r²SCAN gives a Ga atom (bonded to 5 O; 2.38 Å from the defect) at interstitial H (charge -1; as a hydroxyl; nearest metals Ga at 2.4 Å, Ga at 2.5 Å, Ga at 2.5 Å, Ga at 2.8 Å and In at 2.9 Å) in a-InGaO (In:Ga = 1:1) (remark: not checked against measurements; a learned potential made the glass; it may ionize in a larger cell; metals trap two of the electrons, and in HSE06 such forms are almost never as stable as charge +1; includes a lasting rearrangement of the glass; without the cell's charged background, about 0.2 eV higher per unit of positive charge; with the core hole its sign may differ) a Ga 1s XPS binding energy shift (initial-state approximation) referenced to the mean of all Ga sites in the defect-free film of -0.20 eV and an initial-state Ga 1s core-level binding energy shift relative to the same atom in the defect-free structure of -0.12 eV.